When Cu$_{2}$GeTe$_{4}$Tl$_{2}$ (space group Ibam) is calculated with DFT-HSE06, the calculated band gap is 0.00 eV.

We ran r2SCANh on Ag$_{3}$Ge$_{4}$La$_{12}$NaS$_{28}$ (space group P3) and found that its calculated band gap is 2.66 eV.

When AsCr$_{7}$Cs$_{24}$O$_{28}$ (space group P1) is calculated with DFT-HSE06, the calculated band gap is 2.78 eV.

When InMg$_{2}$O$_{6}$Ta (space group R3) is calculated with evGW0, the calculated band gap is 5.87 eV.